First-principles data

| crystal | space group | system | functional | Seebeck coefficient at room temperature and an electron concentration of 10²⁰ cm⁻³ with a scattering rate proportional to the density of states [μV K⁻¹] | Seebeck coefficient at room temperature and a hole concentration of 10²⁰ cm⁻³ (scattering rate proportional to the DOS) [μV K⁻¹] |
|---|---|---|---|---|---|
| As2 Ir1 | Fdd2, no. 43 | temperature: 300, doping: 20 | scattering in proportion to the density of states in r2SCAN with spin-orbit coupling | -149 | 152 |
| In1 N2 Nb1 | P63/mmc, no. 194 | temperature: 300, doping: 20 | scattering in proportion to the density of states in r2SCAN with spin-orbit coupling | -93 | 81 |
| Cs2InRhTe2Se2 | R-3m | temperature: 300, doping: 20 | scattering in proportion to the density of states in r2SCAN with spin-orbit coupling | -100 | 80 |
| Ge2 Mo1 N4 | P-6m2, no. 187 | temperature: 300, doping: 20 | scattering in proportion to the density of states in r2SCAN with spin-orbit coupling | -65 | 111 |